Calculated properties

According to ωB97M-V//ωB97X-D3(BJ), the gas-phase dissociation PtMe2(PMe3)⁻ → PtMe(PMe3)⁻ + CH3 (remark: not checked against measurements) has a dissociation energy at 0 K of 1.18 eV.
At the ωB97M-V//ωB97X-D3(BJ) level, the gas-phase dissociation VCp(OH)⁺ → V(OH)⁺ + Cp (remark: not checked against measurements; unsure, as CCSD(T) disagrees) shows a dissociation energy at 0 K of 4.40 eV.
According to ωB97M-V//ωB97X-D3(BJ), the gas-phase dissociation Zr(NHMe)(NMe2)3⁻ → Zr(NHMe)(NMe2)2⁻ (rearranged) + NMe2 (remark: not checked against measurements; the ion is at best metastable) has a dissociation energy at 0 K of 3.23 eV.
At the ωB97M-V//ωB97X-D3(BJ) level, the gas-phase dissociation AsH2(hmds)⁻ (in loosely held pieces) → AsH(hmds)⁻ + H (hmds: bis(trimethylsilyl)amido) (remark: not checked against measurements) shows a dissociation energy at 0 K of 1.60 eV.
At the ωB97M-V//ωB97X-D3(BJ) level, the gas-phase dissociation MnCp(CO)2(PF3)⁺ → MnCp(CO)2 + PF3⁺ (remark: not checked against measurements; the double hybrid and the other functionals disagree; a ground state's spin is unsure) shows a dissociation energy at 0 K of 5.81 eV.
At the ωB97M-V//ωB97X-D3(BJ) level, the gas-phase dissociation AlMe2(NC4H8)⁺ → AlMe(NC4H8)⁺ + CH3 (ligand: pyrrolidino) (remark: not checked against measurements) shows a dissociation energy at 0 K of 2.27 eV.
According to ωB97M-V//ωB97X-D3(BJ), the gas-phase dissociation ScCl3(NMe3)⁻ → ScCl3⁻ + NMe3 (remark: not checked against measurements) has a dissociation energy at 0 K of 0.46 eV.
At the ωB97M-V//ωB97X-D3(BJ) level, Cl⁻ formation from gas-phase LaCl2(NiPr2)⁻ by neutral loss of LaCl(NiPr2) (remark: not checked against measurements) shows a dissociation energy at 0 K of 2.67 eV.
According to ωB97M-V//ωB97X-D3(BJ), the gas-phase dissociation LaEt2(NH2)⁺ → LaEt2 + NH2⁺ (remark: not checked against measurements) has a dissociation energy at 0 K of 8.74 eV.
At the ωB97M-V//ωB97X-D3(BJ) level, the gas-phase dissociation Mg(SiMe3)Cl⁺ → MgCl + SiMe3⁺ (remark: not checked against measurements) shows a dissociation energy at 0 K of 0.58 eV.
According to ωB97M-V//ωB97X-D3(BJ), the gas-phase dissociation Ta(CH2SiMe3)Cl4⁻ → Ta(CH2SiMe3)Cl3 + Cl⁻ (remark: not checked against measurements) has a dissociation energy at 0 K of 2.60 eV.
According to ωB97M-V//ωB97X-D3(BJ), the gas-phase dissociation SbH(tBu)2⁻ → Sb(tBu)2⁻ + H (remark: not checked against measurements; the ion is at best metastable) has a dissociation energy at 0 K of 1.26 eV.